{"compound": "amorphous SiBCN with 8% H (modelled as Si28B24N54C8H10)", "system": "reaction B-N + HBr → B-Br + H-N of one molecule with one B-N bond, at one 1.44 Å bond picked as typical, with the attacked B bonded to 2 N and 1 C, and the leaving N to 2 B and 1 Si at angles of 98° and 129° to the bond", "method": "PBE0-D3(BJ) on r2SCAN+rVV10 geometries", "remark": "not checked against measurements; the glass is a bond-switching model; this glass's gap and easiest reactions may be those of defects", "energy of the molecule beside the bond before it reacts (relative to the free gas and the empty glass) [eV]": 1.80}
{"compound": "borophosphosilicate glass with three B and two P to 14 Si (modelled as Si28B6P4O75)", "system": "reaction P=O + H2 → P(H)-OH of one molecule with one P=O bond, at one 1.46 Å bond picked for a low transition state, with the attacked P bonded to O at 1.46, O at 1.56, O at 1.57 and O at 1.58 Å, and the double bond's O to 1 P", "method": "PBE0-D3(BJ) on r2SCAN+rVV10 geometries", "remark": "not checked against measurements; the glass is a bond-switching model", "energy of the molecule beside the bond before it reacts (relative to the free gas and the empty glass) [eV]": 0.18}
{"compound": "TiSi2O6 in non-crystalline form", "system": "reaction Si-O + NH3 → Si-NH2 + H-O of one molecule with one Si-O bond, at one 1.61 Å bond picked for a low product, with the attacked Si bonded to 4 O, and the leaving O to 1 Si and 1 Ti at an angle of 159° to the bond", "method": "rev-vdW-DF2 on r2SCAN+rVV10 geometries", "remark": "not checked against measurements; a learned potential made the glass; other bonds change too; the search is unsure in glasses with a metal; includes a lasting rearrangement of the glass", "energy of the molecule beside the bond before it reacts (relative to the free gas and the empty glass) [eV]": -0.53}
{"compound": "SiOₓ (amorphous, x = 1.5, cell formula Si44O66)", "system": "reaction Si-Si + HCl → Si-Cl + H-Si of one molecule with one Si-Si bond, at one 2.3 Å bond picked for a low transition state, with the attacked Si bonded to 2 O and 2 Si, and the leaving Si to 3 O and 1 Si at angles of 107°, 108° and 116° to the bond", "method": "PBE0-D3(BJ) on r2SCAN+rVV10 geometries", "remark": "not checked against measurements; the glass is a bond-switching model", "energy of the molecule beside the bond before it reacts (relative to the free gas and the empty glass) [eV]": -0.39}
{"compound": "MgSiO3 in non-crystalline form", "system": "reaction Mg-O + NH3 → Mg-NH2 + H-O of one molecule with one Mg-O bond, at one 1.91 Å bond picked for a low transition state, with the attacked Mg bonded to 5 O, and the leaving O to 1 Si and 2 Mg at angles of 88° and 170° to the bond", "method": "rev-vdW-DF2 on r2SCAN+rVV10 geometries", "remark": "not checked against measurements; a learned potential made the glass; other bonds change too; the search is unsure in glasses with a metal", "energy of the molecule beside the bond before it reacts (relative to the free gas and the empty glass) [eV]": -1.13}
{"compound": "Y2O3 in non-crystalline form", "system": "reaction Y-O + H2 → Y-H + H-O of one molecule with one Y-O bond, at one 2.28 Å bond picked for a low product, with the attacked Y bonded to 6 O, and the leaving O to 4 Y at angles of 89°, 100° and 134° to the bond", "method": "r2SCAN on r2SCAN+rVV10 geometries", "remark": "not checked against measurements; a learned potential made the glass; the search is unsure in glasses with a metal", "energy of the molecule beside the bond before it reacts (relative to the free gas and the empty glass) [eV]": 0.37}
{"compound": "amorphous GeSe", "system": "reaction Ge-Se + H2O → Ge-OH + H-Se of one molecule with one Ge-Se bond, at one 2.37 Å bond picked as typical, with the attacked Ge bonded to 2 Se and 2 Ge, and the leaving Se to 2 Ge at an angle of 107° to the bond", "method": "r2SCAN on r2SCAN+rVV10 geometries", "remark": "not checked against measurements; a learned potential made the glass; other bonds change too", "energy of the molecule beside the bond before it reacts (relative to the free gas and the empty glass) [eV]": 0.70}
{"compound": "amorphous SiOCN with 11% H (modelled as Si40O40N18C10H14)", "system": "reaction Si-O + HCl → Si-Cl + H-O of one molecule with one Si-O bond, at one 1.62 Å bond picked as typical, with the attacked Si bonded to 3 O and 1 N, and the leaving O to 2 Si at an angle of 120° to the bond", "method": "r2SCAN on r2SCAN+rVV10 geometries", "remark": "not checked against measurements; the glass is a bond-switching model", "energy of the molecule beside the bond before it reacts (relative to the free gas and the empty glass) [eV]": 0.06}
{"compound": "amorphous silicon oxycarbide with 9% C and no H (modelled as Si42C10O64)", "system": "reaction Si-O + HBr → Si-Br + H-O of one molecule with one Si-O bond, at one 1.67 Å bond picked for a low product, with the attacked Si bonded to 4 O, and the leaving O to 2 Si at an angle of 133° to the bond", "method": "rev-vdW-DF2 on r2SCAN+rVV10 geometries", "remark": "not checked against measurements; the glass is a bond-switching model", "energy of the molecule beside the bond before it reacts (relative to the free gas and the empty glass) [eV]": -0.50}
{"compound": "WO3 in non-crystalline form", "system": "reaction W-O + HF → W-F + H-O of one molecule with one W-O bond, at one 1.93 Å bond picked as typical, with the attacked W bonded to 6 O, and the leaving O to 2 W at an angle of 109° to the bond", "method": "PBE0-D3(BJ) on r2SCAN+rVV10 geometries", "remark": "not checked against measurements; a learned potential made the glass; its cells are open ones, with large voids; the search is unsure in glasses with a metal", "energy of the molecule beside the bond before it reacts (relative to the free gas and the empty glass) [eV]": -0.40}
{"compound": "amorphous GeO2", "system": "reaction Ge-O + NH3 → Ge-NH2 + H-O of one molecule with one Ge-O bond, at one 1.77 Å bond picked as typical, with the attacked Ge bonded to 4 O, and the leaving O to 2 Ge at an angle of 113° to the bond", "method": "PBE0-D3(BJ) on r2SCAN+rVV10 geometries", "remark": "not checked against measurements; a learned potential made the glass; other bonds change too", "energy of the molecule beside the bond before it reacts (relative to the free gas and the empty glass) [eV]": -1.10}
{"compound": "sp²-bonded amorphous BN", "system": "reaction B-N + H2S → B-SH + H-N of one molecule with one B-N bond, at one 1.48 Å bond picked for a low transition state and for a low product, with the attacked B bonded to 3 N, and the leaving N to 3 B at angles of 102° and 143° to the bond", "method": "PBE0-D3(BJ) on r2SCAN+rVV10 geometries", "remark": "not checked against measurements; the glass is a bond-switching model", "energy of the molecule beside the bond before it reacts (relative to the free gas and the empty glass) [eV]": -0.51}
{"compound": "Si4O5N2 in non-crystalline form", "system": "reaction Si-N + HCl → Si-Cl + H-N of one molecule with one Si-N bond, at one 1.71 Å bond picked as typical, with the attacked Si bonded to 1 O and 3 N, and the leaving N to 3 Si at angles of 113° and 119° to the bond", "method": "rev-vdW-DF2 on r2SCAN+rVV10 geometries", "remark": "not checked against measurements; a learned potential made the glass", "energy of the molecule beside the bond before it reacts (relative to the free gas and the empty glass) [eV]": 0.17}
{"compound": "amorphous SiOₓ with x = 1.75 (modelled as Si40O70)", "system": "reaction Si-Si + HBr → Si-Br + H-Si of one molecule with one Si-Si bond, at one 2.32 Å bond picked for a low transition state, with the attacked Si bonded to 3 O and 1 Si, and the leaving Si to 3 O and 1 Si at angles of 104°, 114° and 115° to the bond", "method": "PBE0-D3(BJ) on r2SCAN+rVV10 geometries", "remark": "not checked against measurements; the glass is a bond-switching model", "energy of the molecule beside the bond before it reacts (relative to the free gas and the empty glass) [eV]": -0.43}
{"compound": "Nb2O5 in non-crystalline form", "system": "reaction Nb-O + H2 → Nb-H + H-O of one molecule with one Nb-O bond, at one 1.89 Å bond picked as typical, with the attacked Nb bonded to 7 O, and the leaving O to 2 Nb at an angle of 139° to the bond", "method": "r2SCAN+rVV10", "remark": "not checked against measurements; a learned potential made the glass; the search is unsure in glasses with a metal", "energy of the molecule beside the bond before it reacts (relative to the free gas and the empty glass) [eV]": 0.03}
{"compound": "phosphosilicate glass with one P to eight Si (modelled as Si32P4O74)", "system": "reaction P=O + H2 → P(H)-OH of one molecule with one P=O bond, at one 1.45 Å bond picked for a low transition state, with the attacked P bonded to 4 O, and the double bond's O to 1 P", "method": "rev-vdW-DF2 on r2SCAN+rVV10 geometries", "remark": "not checked against measurements; the glass is a bond-switching model", "energy of the molecule beside the bond before it reacts (relative to the free gas and the empty glass) [eV]": 0.22}
{"compound": "amorphous SiO2 with one OH group to six Si (modelled as Si36O75H6)", "system": "reaction Si-OH + H2S → Si-SH + H2O of one molecule with one Si-OH bond, at one 1.61 Å bond picked for a low transition state, with the attacked Si bonded to 4 O, and the leaving O to 1 H and 1 Si at an angle of 125° to the bond", "method": "PBE0-D3(BJ) on r2SCAN+rVV10 geometries", "remark": "not checked against measurements; the glass is a bond-switching model", "energy of the molecule beside the bond before it reacts (relative to the free gas and the empty glass) [eV]": -0.43}
{"compound": "amorphous SrTiO3", "system": "reaction Sr-O + H2 → Sr-H + H-O of one molecule with one Sr-O bond, at one 2.59 Å bond picked as typical, with the attacked Sr bonded to 7 O, and the leaving O to 1 Ti and 3 Sr at angles of 89°, 97° and 110° to the bond", "method": "PBE0-D3(BJ) on r2SCAN+rVV10 geometries", "remark": "not checked against measurements; a learned potential made the glass; other bonds change too; the search is unsure in glasses with a metal", "energy of the molecule beside the bond before it reacts (relative to the free gas and the empty glass) [eV]": 0.39}
{"compound": "Si2N2O in non-crystalline form", "system": "reaction Si-N + H2S → Si-SH + H-N of one molecule with one Si-N bond, at one 1.72 Å bond picked for a low transition state, with the attacked Si bonded to 1 O and 3 N, and the leaving N to 3 Si at angles of 87° and 122° to the bond", "method": "r2SCAN+rVV10", "remark": "not checked against measurements; a learned potential made the glass", "energy of the molecule beside the bond before it reacts (relative to the free gas and the empty glass) [eV]": 0.31}
{"compound": "hydrogenated a-SiC containing 42 atom % H (Si40C44H60 supercell)", "system": "reaction Si-C + CH3OH → Si-OCH3 + H-C of one molecule with one Si-C bond, at one 1.86 Å bond picked as typical, with the attacked Si bonded to 1 H and 3 C, and the leaving C to 4 Si at angles of 95°, 104° and 109° to the bond", "method": "r2SCAN on r2SCAN+rVV10 geometries", "remark": "not checked against measurements; the glass is a bond-switching model", "energy of the molecule beside the bond before it reacts (relative to the free gas and the empty glass) [eV]": 0.85}
{"compound": "ZnSnO3 in non-crystalline form", "system": "reaction Zn-O + NH3 → Zn-NH2 + H-O of one molecule with one Zn-O bond, at one 1.96 Å bond picked for a low product, with the attacked Zn bonded to 4 O, and the leaving O to 3 Zn and 1 Sn at angles of 98°, 109° and 148° to the bond", "method": "r2SCAN on r2SCAN+rVV10 geometries", "remark": "not checked against measurements; a learned potential made the glass; other bonds change too; the search is unsure in glasses with a metal; includes a lasting rearrangement of the glass", "energy of the molecule beside the bond before it reacts (relative to the free gas and the empty glass) [eV]": 0.85}
{"compound": "amorphous CaMgSi2O6", "system": "reaction Mg-O + NH3 → Mg-NH2 + H-O of one molecule with one Mg-O bond, at one 2.01 Å bond picked for a low transition state, with the attacked Mg bonded to 4 O, and the leaving O to 1 Si, 2 Mg and 1 Ca at angles of 87°, 113° and 126° to the bond", "method": "PBE0-D3(BJ) on r2SCAN+rVV10 geometries", "remark": "not checked against measurements; a learned potential made the glass; other bonds change too; the search is unsure in glasses with a metal", "energy of the molecule beside the bond before it reacts (relative to the free gas and the empty glass) [eV]": -0.46}
{"compound": "As2Se3 in non-crystalline form", "system": "reaction As-Se + H2 → As-H + H-Se of one molecule with one As-Se bond, at one 2.44 Å bond picked for a low transition state, with the attacked As bonded to 3 Se, and the leaving Se to 2 As at an angle of 84° to the bond", "method": "r2SCAN on r2SCAN+rVV10 geometries", "remark": "not checked against measurements; a learned potential made the glass", "energy of the molecule beside the bond before it reacts (relative to the free gas and the empty glass) [eV]": 0.33}
{"compound": "silicon-rich hydrogenated amorphous silicon nitride (SiN:H) with 13% H (modelled as Si52N56H16)", "system": "reaction Si-H + H2 → Si-H + H2 of one molecule with one Si-H bond, at one 1.46 Å bond picked as typical, with the attacked Si bonded to 1 H, 2 N and 1 Si, and the leaving H to 1 Si", "method": "rev-vdW-DF2 on r2SCAN+rVV10 geometries", "remark": "not checked against measurements; the glass is a bond-switching model", "energy of the molecule beside the bond before it reacts (relative to the free gas and the empty glass) [eV]": 0.10}
{"compound": "Na2Si2O5 in non-crystalline form", "system": "reaction Na-O + H2 → Na-H + H-O of one molecule with one Na-O bond, at one 2.24 Å bond picked as typical, with the attacked Na bonded to 5 O, and the leaving O to 1 Si and 3 Na at angles of 86°, 116° and 120° to the bond", "method": "r2SCAN on r2SCAN+rVV10 geometries", "remark": "not checked against measurements; a learned potential made the glass; other bonds change too; the search is unsure in glasses with a metal; includes a lasting rearrangement of the glass", "energy of the molecule beside the bond before it reacts (relative to the free gas and the empty glass) [eV]": 0.91}
{"compound": "organosilica glass (SiCOH) with Si:CH3 = 3:1 (model composition Si30C10O55H30)", "system": "reaction Si-O + H2S → Si-SH + H-O of one molecule with one Si-O bond, at one 1.6 Å bond picked as typical, with the attacked Si bonded to 4 O, and the leaving O to 2 Si at an angle of 145° to the bond", "method": "r2SCAN+rVV10", "remark": "not checked against measurements; the glass is a bond-switching model", "energy of the molecule beside the bond before it reacts (relative to the free gas and the empty glass) [eV]": -0.34}
{"compound": "Zn2SiO4 in non-crystalline form", "system": "reaction Zn-O + HF → Zn-F + H-O of one molecule with one Zn-O bond, at one 1.95 Å bond picked as typical, with the attacked Zn bonded to 4 O, and the leaving O to 1 Si and 2 Zn at angles of 109° and 135° to the bond", "method": "r2SCAN+rVV10", "remark": "not checked against measurements; a learned potential made the glass; the search is unsure in glasses with a metal", "energy of the molecule beside the bond before it reacts (relative to the free gas and the empty glass) [eV]": -0.41}
{"compound": "organosilicate glass (SiCOH) with one methyl group to each Si (modelled as Si22C22O33H66)", "system": "reaction Si-O + CH3OH → Si-OCH3 + H-O of one molecule with one Si-O bond, at one 1.63 Å bond picked as typical, with the attacked Si bonded to 3 O and 1 C, and the leaving O to 2 Si at an angle of 148° to the bond", "method": "rev-vdW-DF2 on r2SCAN+rVV10 geometries", "remark": "not checked against measurements; the glass is a bond-switching model", "energy of the molecule beside the bond before it reacts (relative to the free gas and the empty glass) [eV]": -0.25}
{"compound": "Al3O3N in non-crystalline form", "system": "reaction Al-N + H2 → Al-H + H-N of one molecule with one Al-N bond, at one 2.04 Å bond picked for a low transition state, with the attacked Al bonded to 1 O and 3 N, and the leaving N to 4 Al at angles of 107°, 110° and 112° to the bond", "method": "r2SCAN+rVV10", "remark": "not checked against measurements; a learned potential made the glass; the search is unsure in glasses with a metal", "energy of the molecule beside the bond before it reacts (relative to the free gas and the empty glass) [eV]": 0.67}
{"compound": "Hf2Si2O5N2 in non-crystalline form", "system": "reaction Si-O + HCl → Si-Cl + H-O of one molecule with one Si-O bond, at one 1.61 Å bond picked for a low transition state, with the attacked Si bonded to 3 O and 1 N, and the leaving O to 2 Si at an angle of 176° to the bond", "method": "rev-vdW-DF2 on r2SCAN+rVV10 geometries", "remark": "not checked against measurements; a learned potential made the glass; the search is unsure in glasses with a metal", "energy of the molecule beside the bond before it reacts (relative to the free gas and the empty glass) [eV]": 0.28}
{"compound": "La2Si2O7 in non-crystalline form", "system": "reaction Si-O + H2 → Si-H + H-O of one molecule with one Si-O bond, at one 1.59 Å bond picked for a low transition state, with the attacked Si bonded to 4 O, and the leaving O to 1 Si and 2 La at angles of 94° and 114° to the bond", "method": "rev-vdW-DF2 on r2SCAN+rVV10 geometries", "remark": "not checked against measurements; a learned potential made the glass; the search is unsure in glasses with a metal", "energy of the molecule beside the bond before it reacts (relative to the free gas and the empty glass) [eV]": -0.03}
{"compound": "GeSe2 in non-crystalline form", "system": "reaction Ge-Se + NH3 → Ge-NH2 + H-Se of one molecule with one Ge-Se bond, at one 2.38 Å bond picked as typical, with the attacked Ge bonded to 4 Se, and the leaving Se to 2 Ge at an angle of 80° to the bond", "method": "rev-vdW-DF2 on r2SCAN+rVV10 geometries", "remark": "not checked against measurements; a learned potential made the glass", "energy of the molecule beside the bond before it reacts (relative to the free gas and the empty glass) [eV]": -0.51}